When interstitial O near the interface of SiO2 on the polar faces of 4H-SiC (0.4 Å into the amorphous SiO2 from interface 2, the C face, (000-1), of 4H-SiC against SiO2, bonded to 1 C + 1 Si at charge +1, bonded to 3 Si at charge -2) is calculated with HSE (remark: one site in one model; one charge is only metastable; this method missed its lab check; includes rebonding), the E<sub>vert</sub>(+1 → 0) − E<sub>V</sub> in 4H-SiC is 0.76 eV, the Franck-Condon shift in the final state of the +1 → 0 charge transition is 1.87 eV and the ΔQ = (Σ m<sub>i</sub> ΔR_i²)^½ between charge states +1 and 0 is 15.3 amu^½ Å.